{"formula": "aqueous conversion of [GaCl3(H2O)] (tetrahedral, singlet) to [GaCl3(H2O)2] (trigonal bipyramidal, singlet)", "case": "balancing H2O in the liquid state", "xc": "LC-ωPBE-D3(BJ)/SMD//B3LYP-D4 with no outer waters", "remark": "not checked against measurements", "standard free energy change ΔG° at 25 °C [kJ mol⁻¹]": 12.3}
{"formula": "HfO2", "sg": "Pca21", "case": "gold interstitial migration, path: the lowest for long-range travel along one line, charge +3", "xc": "DFT-r2SCAN", "remark": "a rival form or path lies close; not checked against measurements", "migration volume (positive if pressure raises the barrier) [Å3]": 0.5, "rate of change of the diffusion barrier with equibiaxial tensile strain in the (001) plane [meV/%]": 83, "strain sensitivity of the diffusion (migration) barrier, ∂Em/∂ε, uniaxial stress along [100], tension positive [meV/%]": 60}